First-principles data

| Crystal | Space group | Theory | Result |
|---|---|---|---|
| YPtAl3 | #62 | r2SCAN | yttrium 4d density of states at the Fermi energy per eV per yttrium atom 0.72; platinum 5d density of states at the Fermi energy per eV per platinum atom 0.16; aluminum 3p density of states at the Fermi energy per eV per aluminum atom 0.23 |
| Ta2W | Cmcm | r2SCAN | tantalum 5d density of states at the Fermi energy per eV per tantalum atom 0.70; tungsten 5d density of states at the Fermi energy per eV per tungsten atom 0.66 |
| K2Cu2PuTe4 | C2/m | r²SCAN+rVV10 | copper 3d density of states at the Fermi energy per eV per copper atom 0.17; plutonium 6d density of states at the Fermi energy per eV per plutonium atom 0.063; plutonium 5f density of states at the Fermi energy per eV per plutonium atom 3.09; tellurium 5s density of states at the Fermi energy per eV per tellurium atom 0.003; tellurium 5p density of states at the Fermi energy per eV per tellurium atom 0.20 |
| InAs3 | R-3m | r2SCAN | indium 5s density of states at the Fermi energy per eV per indium atom 0.043; indium 5p density of states at the Fermi energy per eV per indium atom 0.082; arsenic 4s density of states at the Fermi energy per eV per arsenic atom 0.010; arsenic 4p density of states at the Fermi energy per eV per arsenic atom 0.21 |
| MoMnAs2 | Pmn21 | r2SCAN | molybdenum 4d density of states at the Fermi energy per eV per molybdenum atom 0.53; manganese 3d density of states at the Fermi energy per eV per manganese atom 0.21; arsenic 4s density of states at the Fermi energy per eV per arsenic atom 0.014; arsenic 4p density of states at the Fermi energy per eV per arsenic atom 0.094 |
| Pt3Zn2Ga | #65 | r2SCAN | platinum 5d density of states at the Fermi energy per eV per platinum atom 0.15; zinc 3d density of states at the Fermi energy per eV per zinc atom 0.007; gallium 4s density of states at the Fermi energy per eV per gallium atom 0.045; gallium 4p density of states at the Fermi energy per eV per gallium atom 0.23 |
| La2Mg3Co2 | #12 | r2SCAN | lanthanum 5d density of states at the Fermi energy per eV per lanthanum atom 0.64; lanthanum 4f density of states at the Fermi energy per eV per lanthanum atom 0.072; cobalt 3d density of states at the Fermi energy per eV per cobalt atom 0.49 |
| VMo5 | #65 | r2SCAN | vanadium 3d density of states at the Fermi energy per eV per vanadium atom 0.66; molybdenum 4d density of states at the Fermi energy per eV per molybdenum atom 0.36 |
| LaZnGeF | #129 | r2SCAN | lanthanum 5d density of states at the Fermi energy per eV per lanthanum atom 0.078; lanthanum 4f density of states at the Fermi energy per eV per lanthanum atom 0.041; zinc 3d density of states at the Fermi energy per eV per zinc atom 0.006; germanium 4s density of states at the Fermi energy per eV per germanium atom 0.001; germanium 4p density of states at the Fermi energy per eV per germanium atom 0.12; fluorine 2p density of states at the Fermi energy per eV per fluorine atom 0.004 |
| YbNiGa | Pnma | r2SCAN | ytterbium 5d density of states at the Fermi energy per eV per ytterbium atom 0.52; ytterbium 4f density of states at the Fermi energy per eV per ytterbium atom 1.35; nickel 3d density of states at the Fermi energy per eV per nickel atom 0.56; gallium 4s density of states at the Fermi energy per eV per gallium atom 0.036; gallium 4p density of states at the Fermi energy per eV per gallium atom 0.66 |
| Ba5Ga2Sn5 | C2/m | r2SCAN | barium 5d density of states at the Fermi energy per eV per barium atom 0.31; gallium 4s density of states at the Fermi energy per eV per gallium atom 0.008; gallium 4p density of states at the Fermi energy per eV per gallium atom 0.24; tin 5s density of states at the Fermi energy per eV per tin atom 0.027; tin 5p density of states at the Fermi energy per eV per tin atom 0.41 |
| Ba4Sr15Mg | #123 | r2SCAN | barium 5d density of states at the Fermi energy per eV per barium atom 0.36; strontium 4d density of states at the Fermi energy per eV per strontium atom 0.55 |
| La2Pd4ZnGe3 | #115 | r2SCAN | lanthanum 5d density of states at the Fermi energy per eV per lanthanum atom 0.77; lanthanum 4f density of states at the Fermi energy per eV per lanthanum atom 0.085; palladium 4d density of states at the Fermi energy per eV per palladium atom 0.27; zinc 3d density of states at the Fermi energy per eV per zinc atom 0.009; germanium 4s density of states at the Fermi energy per eV per germanium atom 0.037; germanium 4p density of states at the Fermi energy per eV per germanium atom 0.53 |
| BaMg4In2 | #136 | r2SCAN | barium 5d density of states at the Fermi energy per eV per barium atom 0.83; indium 5s density of states at the Fermi energy per eV per indium atom 0.052; indium 5p density of states at the Fermi energy per eV per indium atom 1.10 |
| Hf3Mn2Ga4 | #12 | r2SCAN | hafnium 5d density of states at the Fermi energy per eV per hafnium atom 0.61; manganese 3d density of states at the Fermi energy per eV per manganese atom 0.61; gallium 4s density of states at the Fermi energy per eV per gallium atom 0.018; gallium 4p density of states at the Fermi energy per eV per gallium atom 0.17 |
| Y4Ni2Ge4Bi | #12 | r2SCAN | yttrium 4d density of states at the Fermi energy per eV per yttrium atom 0.40; nickel 3d density of states at the Fermi energy per eV per nickel atom 0.48; germanium 4s density of states at the Fermi energy per eV per germanium atom 0.015; germanium 4p density of states at the Fermi energy per eV per germanium atom 0.22; bismuth 6s density of states at the Fermi energy per eV per bismuth atom 0.070; bismuth 6p density of states at the Fermi energy per eV per bismuth atom 0.14 |